hydroxylated hexagonal La2O3(0001) with a surface OH concentration of 10.0 × 10¹⁴ cm⁻², surface O atom (bonded to O and 3 La; 2.7 Å below the adsorbate-free surface's top heavy atom) beside reacted F2 (split into 2 × F (on La)), adsorbate coverage of 0.83 per nm² / r2SCAN on r2SCAN+rVV10 geometries (remark: one of several forms of this termination; the surface is metastable, as it has a lower form; other products may be lower; a little less sure, as it converged slowly) / Bader charge of O with the core hole (hole charge included): -0.43 e
OH-terminated amorphous HfO2 (6.7 OH nm⁻²), surface O atom (bonded to H and Hf, and to Hf of the adsorbate; accepting an H bond from O, donating an H bond to O; 2.5 Å below the adsorbate-free surface's top heavy atom; one of 2 alike) beside the adsorbed product of the step O-H* + O-Hf(NMe2)3* → (O)2Hf(NMe2)2* + HNMe2 (earlier: Hf(NMe2)4 binds at O-H and loses NMe2 as HNMe2), adsorbate coverage of 0.84 per nm² / r2SCAN on r2SCAN+rVV10 geometries (remark: one small patch, and a learned potential made the glass; the product may have lower forms) / ground-state partial charge on O from Bader analysis: -1.32 e / Bader charge of O with the core hole (hole charge included): -0.84 e / max–min spread in initial-state O 1s chemical shifts among like atoms: 0.06 eV
beta-gallia, interstitial lithium complexed with a substitutional aluminum impurity at the gallium site (Li_i–Al_Ga), q = +1, 6-fold coordinated Ga site, host Ga–O bond lengths 1.94–2.07 Å / r²SCAN / q_Bader(O) for one atom 2.6 Å from the defect center: -1.38 e / q_Bader(O) for one atom 2.9 Å from the defect center: -1.39 e / average Bader charge of 2 O atoms 3.3 Å from the defect center: -1.33 e / q_Bader(O) for one atom 3.4 Å from the defect center: -1.38 e / q_Bader(Ga) for one atom 3.4 Å from the defect center: 1.89 e / q_Bader(O) for one atom 3.5 Å from the defect center: -1.29 e
(101) surface of α-cristobalite SiO2 with a single-silanol density of 4.9 nm⁻², O atom (in C5H15N2O3Sn; bonded to O and Sn) of the adsorbed product of the step O-SnMe(NMe2)2* + O3 → O-Sn(NMe2)2(OOOMe)* (earlier: SnMe(NMe2)3 binds at O-H and loses NMe2 as HNMe2), adsorbate coverage of 0.61 per nm² / r2SCAN on r2SCAN+rVV10 geometries (remark: the product may have lower forms; less sure, as electrons probably drifted into a level that the hole pulls down) / Bader charge of O with the core hole (hole charge included): -0.33 e / Bader electrons gained by the adsorbate upon core-hole creation (overestimates the charge transfer): 0.12
clean (-111) face of ZrO2 in the monoclinic phase, surface O atom (bonded to 2 Zr, and to C of the adsorbate; level with the adsorbate-free surface's top heavy atom) beside intact adsorbed acetone, adsorbate coverage of 0.75 per nm² / r2SCAN on r2SCAN+rVV10 geometries (remark: a bond of the surface opens) / ground-state partial charge on O from Bader analysis: -1.26 e / Bader charge of O with the core hole (hole charge included): -0.76 e
α-aluminium oxide, substitutional lanthanum impurity at the aluminum site complexed with a substitutional chlorine impurity at the oxygen site (LaAl–ClO), in the q = +1 charge state / r²SCAN / average Bader charge of 2 O atoms 2.2 Å from the defect center: -1.58 e / average Bader charge of 2 O atoms 2.3 Å from the defect center: -1.62 e / q_Bader(Al) for one atom 2.5 Å from the defect center: 2.49 e / q_Bader(Al) for one atom 2.6 Å from the defect center: 2.50 e / q_Bader(O) for one atom 2.7 Å from the defect center: -1.66 e / q_Bader(Al) for one atom 3.1 Å from the defect center: 2.49 e
hydroxyl-covered anatase TiO2(001) with a terminal OH density of 4.7 × 10¹⁴ cm⁻², surface O atom (bonded to H and 2 Ti; 0.9 Å below the adsorbate-free surface's top heavy atom) beside the adsorbed product of the step OH* + MeSO3H → O3SMe* + H2O, adsorbate coverage of 0.78 per nm² / r2SCAN on r2SCAN+rVV10 geometries (remark: the real surface's full reconstruction is left out; the product may have lower forms) / ground-state partial charge on O from Bader analysis: -1.24 e / Bader charge of O with the core hole (hole charge included): -0.87 e
hydroxylated w-ZnO(0001) with a bridging OH coverage of 5.6 nm⁻², surface O atom (bonded to H and Zn, and to Si of the adsorbate; donating an H bond to O; 0.7 Å above the adsorbate-free surface's top heavy atom) beside intact adsorbed SiH4, adsorbate coverage of 0.92 per nm² / r2SCAN on r2SCAN+rVV10 geometries (remark: the slab has an unscreened polarization field; at best metastable, as a reacted form is lower; a bond of the surface opens) / ground-state partial charge on O from Bader analysis: -1.48 e / Bader charge of O with the core hole (hole charge included): -0.90 e
HfZrO4 (HZO) (Pc, no. 7), substitutional titanium impurity at the hafnium site complexed with a substitutional fluorine impurity at the oxygen site (TiHf–FO), ferroelectric orthorhombic phase with alternating (001) planes of Hf and Zr, q = +1, at the O site neighboring 2 Hf at 2.04–2.13 Å and 1 Zr at 2.17 Å / r²SCAN / q_Bader(O) for one atom 1.9 Å from the defect center: -1.30 e / q_Bader(O) for one atom 2.0 Å from the defect center: -1.23 e / q_Bader(O) for one atom 2.1 Å from the defect center: -1.27 e / q_Bader(O) for one atom 2.5 Å from the defect center: -1.31 e / q_Bader(Zr) for one atom 2.8 Å from the defect center: 2.67 e / q_Bader(Hf) for one atom 3.0 Å from the defect center: 2.67 e
Ge(100)-(2×1), with one H on each dimer atom, O atom (in HO3; bonded to O, and to Ge of the surface) of reacted O3 (turned into HO3 (with H from the slab, on Ge)), coverage 0.78 per nm² / r2SCAN on r2SCAN+rVV10 geometries (remark: other products may be lower) / ground-state partial charge on O from Bader analysis: -0.58 e
bare (110) face of GaAs, O atom (bonded to C and Si; one of 2 alike) of intact adsorbed Si(OEt)4, adsorbate coverage of 0.74 per nm² / r2SCAN on r2SCAN+rVV10 geometries / ground-state partial charge on O from Bader analysis: -1.41 e / Bader charge of O with the core hole (hole charge included): -0.80 e / Bader electrons gained by the adsorbate upon core-hole creation (overestimates the charge transfer): 0.14
bixbyite In2O3 (Ia-3), C on O's site next to Ti on In's site, charge +1, on the In site with 6 O at 2.13 to 2.23 Å / r²SCAN / q_Bader(O) for one atom 1.5 Å from the defect center: -1.15 e / q_Bader(O) for one atom 2.3 Å from the defect center: -1.28 e / q_Bader(O) for one atom 2.4 Å from the defect center: -1.28 e / q_Bader(O) for one atom 2.5 Å from the defect center: -1.29 e / q_Bader(O) for one atom 2.9 Å from the defect center: -1.29 e / average Bader charge of 2 In atoms 3.0 Å from the defect center (lower-valued of 2 types at that distance): 1.79 e